Simulation summary

- Ta2Mo5 (R-3m), (10-11) surface plane, 7.6 Å thick film: DFT-r2SCAN surface energy γ 3.46 J/m^2